First-principles data

According to r2SCAN meta-GGA, CuBa$_2$O$_3$ in Immm, no. 71 has a heat of formation of -2.19 eV per atom.

According to r2SCAN+rVV10, AlMnSb$_2$O$_6$ in P1, no. 1 has a heat of formation of -2.06 eV per atom.

In experiments on TlCl3 (CrCl3 type), the formation enthalpy is -315 kJ/mol. At the r2SCAN+rVV10 level, thallium trichloride in P6$_3$/m, no. 176 shows a heat of formation of -0.85 eV per atom.

At the r2SCAN meta-GGA level, LiLuO2 in I41/amd shows a heat of formation of -3.17 eV per atom.